According to r2SCAN ΔSCF on r2SCAN+rVV10 geometries, a surface Ti atom (bonded to 5 O, and to Cl of the adsorbate; 0.8 Å below the adsorbate-free surface's top heavy atom; one of 2 alike) beside intact adsorbed MoOCl4 on bare anatase TiO2(101) (coverage 0.86 per nm²) (remark: its lab check passed, but had no case like this; partly dissociated, with a bond stretched by over 18%; at best metastable, as a reacted form is lower; less sure for a transition metal in a compound) has a binding energy offset of the titanium 2p3/2 photoemission peak from the substrate's own peak of -0.13 eV, an initial-state part of BE(Ti 2p3/2) − BE(substrate Ti 2p3/2) of -0.23 eV and a final-state relaxation term in BE(Ti 2p3/2) − BE(substrate Ti 2p3/2) of 0.10 eV.